First-principles data

| Crystal | Symmetry | Case | Method | Remark | Result |
|---|---|---|---|---|---|
| orthorhombic Ti₄Mn₃Ir | Pmmm, No. 47 | - | SevenNet-0 (machine-learned potential) | - | K0 218 GPa |
| monoclinic Ba₃NF₃ | P2₁/m, No. 11 | - | DFT-r2SCAN | - | effective mass of electrons 0.70 m0 |
| orthorhombic FePO₄ (ferric phosphate) | C222₁, No. 20 | Co_Fe center, 1 out of 4 | DFT-HSE06 | not the ground state | calculated largest spacing between adjacent energy levels near the Fermi level 3.048 eV; calculated energy gap between occupied and unoccupied states 3.048 eV; net spin magnetisation per cell 19 μ_B; highest spin magnetic moment among all atomic sites 4.051 μ_B |
| tetragonal Ti₄CoBi₂ | I4/mcm, No. 140 | (101) surface, d_slab = 6.5 Å | DFT-HSE06 | - | calculated electronic band gap 0.00 eV |
| orthorhombic Zn₃S₂Te | Imm2, No. 44 | (100) surface, d_slab = 9.9 Å | r2SCAN+SOC | - | calculated electronic band gap 2.58 eV |
| monoclinic CaLi₄As₂ | C2/m, No. 12 | - | DFT-r2SCAN | - | mh* (harmonic average over directions) 0.366 m0 |
| monoclinic Ba₂Au₄SiGeS₄Se₄ | P2, No. 3 | - | DFT-HSE06 | - | calculated electronic band gap 1.73 eV |
| monoclinic InGaSe₃ | P2₁/m, No. 11 | - | PET-OMAD-S+D3(BJ) (machine-learned potential) | without LO-TO splitting | highest phonon wavenumber at q = 0 (without LO–TO splitting) 273 cm⁻¹ |
| tetragonal CrAl₈ | I4/mmm, No. 139 | - | PET-OMat-S (machine-learned potential) | - | formation energy from the elements -0.01 eV/atom |
| hexagonal K₄MgCdSn₂ | P6̄m2, No. 187 | Ba_K center (next to 4 K, 3 Mg and 4 Sn), 1 out of 16 | DFT-HSE06 | doubtful | substitution energy -0.37 eV |
| hexagonal Y₃PdAl₃Si₂ | P6̄2m, No. 189 | - | PET-OMat-S (machine-learned potential) | - | formation energy from the elements -0.83 eV/atom |
| orthorhombic Y₃Pt₂Si₃ | Cmcm, No. 63 | (010) surface, d_slab = 10.3 Å | DFT-HSE06 | doubtful: it includes the strain energy of another functional's geometry | γ_surf 1.13 J/m² |
| monoclinic Ni₂CuAl₄ | Cm, No. 8 | - | DFT-PBEsol | - | c lattice constant 14.09 Å; mass density 5.250 g/cm^3; average nearest-neighbor distance ⟨dNN⟩ 2.489 Å; average bond length from Ni to its 12 closest atoms 2.607 Å |
| rhombohedral In₃GaAl₂N₆ | R3, No. 146 | Va_In (q = 0) center, pure-element reservoirs, 24-atom supercell | DFT (LDA) | doubtful: it includes the strain energy of another functional's geometry | E_form 6.49 eV |
| Sr2Rh4BiSb3 | C222 | neutral Sr vacancy, 30-atom cell, from the pure elements | r2SCAN+SOC | doubtful: it includes the strain energy of another functional's geometry | E_form 3.58 eV |
| WSTe | - | In substituting for W (6-fold site) in a sheet, 1 in 12 | HISS | - | net spin magnetisation per cell 1 μ_B; highest spin magnetic moment among all atomic sites 0.402 μ_B |